DFT results

HSE06 gives a Co atom occupying a Hf lattice site (Co_Hf) in baddeleyite-type hafnium dioxide (charge -2, 3 unpaired electrons) a distance between Co and its nearest O neighbour of 2.05 Å, a k_stretch(Co–O) for the nearest O of 2.7 eV/Å², a Co–O distance to the 2nd nearest O atom of 2.08 Å, a bond-stretching force constant between cobalt and its 2nd closest oxygen atom of 2.3 eV/Å², a d(Co–O) for the 3rd nearest O atom of 2.15 Å and a Co–O bond-stretching force constant k (3rd closest O atom) of 1.0 eV/Å².